| crystal | system | theory | remark | result |
|---|---|---|---|---|
| Pca2_1 HfO2 (101) slab in vacuum (8 cation layers) | polar axis along c, 3 H2O adsorbed on each surface per 36 Å² cell | one-shot HSE06 on r²SCAN+rVV10 orbitals and geometries | not checked against measurements; it may have no barrier to the lower form; sensitive to the arrangement of H; only metastable; the k-mesh can miss a band edge | electron affinity E_vac − EC (bulk EC, surface with positive bound polarization charge) -0.98 eV; bulk-referenced electron affinity (negative polarization face) 2.12 eV |
| freestanding (112)-oriented tetragonal Hf0.5Zr0.5O2 (P42/nmc) thin film with a thickness of 8 cation layers | indexed with a = 3.6 Å, b = 3.6 Å, c = 5.2 Å, alternating Hf/Zr layers, coverage of 3 H2O per 37 Å² surface cell on each side | r²SCAN+rVV10 | not checked against measurements; it may have no barrier to the lower form; some molecules are loosely bound and turn easily; sensitive to the arrangement of H; only metastable; the k-mesh can miss a band edge | E_vac − E_CBM(bulk) averaged over both faces 2.38 eV |
| unsupported w-GaN(0001) film (P6_3mc, 6 cation layers) | 2×2 surface unit cell (35 Å²) with 3 each of NH2⁻ and H⁺ adsorbed on the positive and negative sides, respectively | one-shot HSE06 on r²SCAN+rVV10 orbitals and geometries | not checked against measurements; sensitive to the arrangement of H; the k-mesh can miss a band edge | electron affinity E_vac − EC (bulk EC, surface with positive bound polarization charge) 3.08 eV; bulk-referenced electron affinity (negative polarization face) 1.66 eV |
| free-standing TiO2(001) thin film (rutile, P42/mnm, 10 cation layers) | 2×2 lateral supercell (A = 84 Å²), top and bottom surfaces each carrying 4 NH3 | r²SCAN+rVV10 | not checked against measurements; sensitive to the arrangement of H; the k-mesh can miss a band edge | E_vac − E_CBM(bulk) averaged over both faces 1.76 eV |